{"compound": "Ir2S3", "space_group": "Pbcn", "system": "(010) surface, 12.0 Å film", "method": "DFT (r2SCAN)", "E_surf [J m-2]": 1.5}
{"compound": "NiPt4Fe4(1 0 0)", "space_group": "I4/mmm", "system": "film thickness 8.1 Å", "method": "MACE-MPA-0 (machine-learned potential)", "E_surf [J m-2]": 2.2}